compound & symmetry & functional & result \\
\hline
MgInBr3 & R-3 & DFT-HSE06 & calculated smallest direct band-gap energy E_g,dir 3.58 eV \\
chair graphane (CH) & - & DFT-r2SCAN & mean atomic volume 6.8 Å³ per atom \\
tetragonal AuAlSiSe4 & I-4, No. 82 & DFT-HSE06 & calculated smallest direct band-gap energy E_g,dir 2.62 eV; bandgap calculated with spin–orbit coupling (SOC) 2.38 eV \\
orthorhombic NaYZnSe3 & Cmcm, No. 63 & r²SCAN+rVV10 & hole effective mass in the heaviest direction 3.32 m_0; splitting between the top two valence bands at the VBM 0.02 eV; smallest vertical gap to the next band up among states near the conduction band edge 0.19 eV; minimum splitting between the top two valence bands near the VBM 0.00 eV \\
trigonal NiCuSn2 & P-3m1, No. 164 & DFT-PBEsol & electron-phonon resistivity at 300 K 6.5 μΩ·cm \\
monoclinic Rb2TeI2Cl4 & C2/m, No. 12 & DFT-r2SCAN & magnetization M 0.00 μB per atom \\
cubic Li2CdGe & F-43m, No. 216 & DFT-PBEsol & magnetization M 0.00 μB per atom \\
cubic CsTlCl2 & Fm-3m, No. 225 & r²SCAN+rVV10 & lowest zone-centre optical mode frequency 39 cm⁻¹; frequency of the highest optical mode at the Γ point (LO–TO splitting included) 172 cm⁻¹; average frequency of the IR-active modes 44 cm⁻¹ \\
tetragonal BaNi2P2 & I4/mmm, No. 139 & DFT-PBEsol & minimum eigenvalue of the electron-phonon resistivity tensor ρ_e-ph at 300 K 24.17 μΩ·cm; resistivity anisotropy ρ_max/ρ_min 2.04; line resistivity at 8 nm linewidth and 300 K (square cross-section) 31.9 μΩ·cm \\
RbMgAlF6 & Imma & r²SCAN, of the electrons alone, at long wavelengths & real part of the refractive index 1.385; birefringence magnitude 0.006 \\
tetragonal LiPbSeBr & P4/nmm, No. 129 & DFT-r2SCAN & splitting between the top two valence bands at the VBM 0.58 eV; smallest vertical gap to the next band up among states near the conduction band edge 0.00 eV; minimum splitting between the top two valence bands near the VBM 0.20 eV; larger of mean m_e* and mean m_h* at the r²SCAN level 0.24 m_0 \\
Ca2Ga2As & R-3m & DFT-r2SCAN & mean atomic volume 23.5 Å³ per atom \\